Calculated properties

amorphous InGaZnO4 (a-InGaZnO4), O atom (bonded to 2 In, 1 Ga and 1 Zn; 2.90 Å from the defect) at an O vacancy (charge 0; the missing O was bonded to 3 In and 1 Ga; nearest metals In at 1.5 Å, In at 2.1 Å, Ga at 2.5 Å, In at 2.8 Å and Ga at 3.5 Å) by DFT-r2SCAN (remark: such values missed their lab check; a learned potential made the glass) => ¹⁷O quadrupolar coupling constant C_Q -3.73 MHz, asymmetry ηQ of the quadrupole coupling tensor 0.35